Calculated properties

formula & symmetry & method & longitudinal sound velocity v_l (polycrystalline) [km/s] & S-wave velocity of the polycrystalline material [km/s] & θ_D from the mean sound velocity [K] \\
\hline
Cr₄AgZnTe₈ & F4̄3m & PET-OMat-S (machine-learned potential) & 3.433 & 1.612 & 180.2 \\
MgVF₆ & Fm3̄m & MACE-MPA-0 (machine-learned potential) & 7.024 & 3.931 & 529.5 \\
FeAlSn & I4mm & DFT (PBEsol) & 5.358 & 2.898 & 388.5 \\
SrCa₃O₄ & Pm3̄m & rigid-ion Morse (force field) & 6.805 & 3.833 & 521.0 \\
HfFeRhAl & F4̄3m & MACE-MPA-0 (machine-learned potential) & 5.399 & 2.991 & 406.3 \\
TbPt₄Au & F4̄3m & PET-OMat-S (machine-learned potential) & 3.806 & 1.845 & 235.3 \\
Pb₂SnTiO₆ & Fm3̄m & MACE-MPA-0+D3(BJ) (machine-learned potential) & 4.987 & 1.983 & 284.3 \\
LiNbIrAl & F4̄3m & vdW-DF-C09 & 5.866 & 3.298 & 448.8 \\